We ran HSE06+D3 on PtRuP8F24 (space group Cmm2) and found that its calculated least direct gap is 3.40 eV, its calculated band gap with spin-orbit coupling is 2.16 eV, its density is 2.96 g/cm³ and its energy above competing phases is 91 meV/atom.
We ran HSE on Ge2SiN4 (space group P21/m) and found that its calculated least direct gap is 4.55 eV.